## single cobalt adatom on Mo(110) whose surface layer is a quarter Pd
transition-state theory on RPBE with r²SCAN+rVV10's prefactor results
remark: not checked against measurements; functionals disagree on its spin; the added element's arrangement is assumed; the prefactor is assumed, and may be tenfold off
rate constant k<sub>ex</sub>(25 °C) per path for exchange with a surface atom: 32 s⁻¹
rate constant k<sub>ex</sub>(100 °C) per path for exchange with a surface atom: 5100 s⁻¹
rate constant k<sub>ex</sub>(250 °C) per path for exchange with a surface atom: 1.7e+06 s⁻¹
rate constant k<sub>ex</sub>(400 °C) per path for exchange with a surface atom: 4.1e+07 s⁻¹

## isolated Ni adatom on Al(111) under 1.5% biaxial tensile strain
transition-state theory on PBEsol with r²SCAN+rVV10's prefactor results
remark: not checked against measurements; the prefactor is assumed, and may be tenfold off; only a scale, as the barrier is under 3 kT
rate constant k<sub>ex</sub>(25 °C) per path for exchange with a surface atom: 5.8e+11 s⁻¹
rate constant k<sub>ex</sub>(100 °C) per path for exchange with a surface atom: 8.2e+11 s⁻¹
rate constant k<sub>ex</sub>(250 °C) per path for exchange with a surface atom: 1.2e+12 s⁻¹
rate constant k<sub>ex</sub>(400 °C) per path for exchange with a surface atom: 1.5e+12 s⁻¹